The (100) facet of cubic RaPtP in P2₁3 was studied in r2SCAN meta-GGA, where its surface energy equals 0.67 J/m².
cubic SrCa₃O₄ in Pm3̄m was studied in HSE06 hybrid DFT, where its theoretical minimum direct energy gap equals 5.02 eV.
NaTaO2 in P63/mmc was studied in r2SCAN+rVV10, where its ΔEf equals -2.51 eV per atom.
MoS2: monolayer MoS2 with 2 C and 1 O added, and 2 S removed, structure 4cab3f was studied in r2SCAN meta-GGA, where its net change in energy since the start equals -2.07 eV.
Within r2SCAN meta-GGA, hexagonal La₃CuGaS₇ in P6₃ is found to have a cell volume per atom of 22.8 Å3/atom.
Within r2SCAN+rVV10, NaAlTe2 in I-42d is found to have a D_calc of 3.82 g/cm3, an energy above the convex hull of competing phases of 7 meV/atom and an atomization energy per atom of 3.27 eV per atom.
rhombohedral Ba₂PbB₆O₁₂ in R3̄ was studied in r2SCAN+rVV10, where its ΔEf equals -2.71 eV per atom.
Within r2SCAN meta-GGA, the (101̄2) facet of hexagonal BaAgAs in P6₃/mmc is found to have a surface energy of 0.64 J/m².
tetragonal Ti₅N₄ in I4/mmm was studied in r2SCAN meta-GGA, where its ΔEf equals -1.77 eV per atom.
The (211) facet of CsCl-type ruthenium monosilicide was studied in r2SCAN meta-GGA, where its surface energy equals 1.99 J/m².
Within our DFT code (PBEsol), CdTe: CdTe with 2 Cl added and 3 Te removed, in charge state +2, structure 1203f6 is found to have a net change in energy since the start of -0.46 eV.
NiFe2As2Te4 in P21/c was studied in r2SCAN+rVV10, where its net magnetization equals 0.00 Bohr magnetons per atom.
Within our DFT code (PBE), type-A epitaxial NiSi₂ on 2.5 × 10²⁰ cm⁻³ doped Si with 1/3 indium occupancy in plane 2 is found to have an n-type Schottky barrier height of 0.547 eV, a separation work of 2.28 J/m², a depth of the electron chemical potential in the slab's own bands of 0.00 eV and a log10 of the p-type contact resistance-area product of -9.07 Ω cm².
InP: InP with 3 P removed, in charge state +1, structure 1de7a9 was studied in r2SCAN meta-GGA, where its net change in energy since the start equals -0.35 eV.
Within r2SCAN meta-GGA, PtB in P63/mmc is found to have a ΔEf of 0.07 eV per atom.
Within r2SCAN meta-GGA, the (101) facet of orthorhombic NbIrGe in Pnma is found to have a surface energy of 2.18 J/m².
cubic Cs₃KF₄ in Pm3̄m was studied in r2SCAN meta-GGA, where its EST (hole) equals 1.07 eV and its hole polaron level depth (ε_pol − E_VBM) equals 4.39 eV.
Within VASP (PBEsol), P-doped Si with a dopant concentration of 3×10¹⁴/cm³ and −0.55% strain (remark: the next with an even envelope) is found to have an energy gap to the next level of 4.66 meV.
The (011) surface of La3Pt4Cu4 in Immm was studied in r2SCAN meta-GGA, where its r2SCAN-calculated energy of nondissociative adsorption of CH₄ equals -0.20 eV.
Within r2SCAN+rVV10, rhombohedral Sc₆F₁₁ in R3̄m is found to have a D_calc of 1.57 g/cm3, an energy above the convex hull of competing phases of 460 meV/atom, an atomization energy per atom of 5.29 eV per atom and a density of states at the Fermi level of 0.09 per eV per atom.
Within r2SCAN meta-GGA, orthorhombic SrCu in Pnma is found to have a theoretical bandgap energy of 0.00 eV.
Zn-doped GaAs (10^18.65 cm⁻³) grown at 900 °C with an anion share of 0.5 was studied in our DFT code (r2SCAN), where its log10 of the free hole concentration p in cm⁻³ equals 18.65, its acceptor level above the valence band maximum equals 0.0222 eV and its dopant chemical potential relative to saturation equals -1.04 eV.
Ba2OBr2 in Ibam was studied in r2SCAN meta-GGA, where its D_calc equals 4.70 g/cm3, its energy above the convex hull of competing phases equals -37 meV/atom and its atomization energy per atom equals 4.64 eV per atom.
cubic RhOF in P2₁3 was studied in r2SCAN meta-GGA, where its incompressibility equals 213 GPa.
monoclinic YBiO₂Br₂ in P2₁/m was studied in r2SCAN+rVV10, where its hole polaron level depth (ε_pol − E_VBM) equals 1.25 eV and its EST (hole) equals 0.26 eV.
The (001) surface of MgCuGe in P4/nmm was studied in DFT (PBE), where its PBE adsorption energy E_ads of H equals 0.05 eV.
Within VASP (PBEsol), GaSb doped to 10^16.1 cm⁻³ with zinc, grown at 700 °C in 10^−1 bar of hydrogen with the anion chemical potential a fraction 0.75 of the way from the anion-poor to the anion-rich limit, and subsequently annealed at 400 °C (remark: in holes, at the solubility limit) is found to have a base-10 logarithm of the doping limit per cm³ of 20.75.
tetragonal Zr₄Si₃Te₅ in P4̄2m was studied in r2SCAN+D4, where its ΔEf equals -0.85 eV per atom.
rhombohedral K₃AsSe₄ in R3c was studied in HSE06 hybrid DFT, where its theoretical minimum direct energy gap equals 2.07 eV.
Within DFT (PBE), rock-salt LaO in Fm-3m is found to have a net magnetization of 0.00 Bohr magnetons per atom.
Within r2SCAN+rVV10, the (022̄1) facet of trigonal Y₂HgSe₄ in P3̄m1 is found to have an ionization potential (IP) of 5.72 eV.
Within r2SCAN meta-GGA, tetragonal Ta₄VC₅ in I4/m is found to have a cell volume per atom of 10.8 Å3/atom.